Calculated properties

IrPd (space group P-6m2) | DFT (PBEsol) | calculated density: 17.36 g cm⁻³ | mean distance to the closest neighbouring atom: 2.718 Å | a: 2.718 Å | c lattice constant: 4.465 Å | average nearest-neighbor distance at the 12-coordinate Ir site: 2.723 Å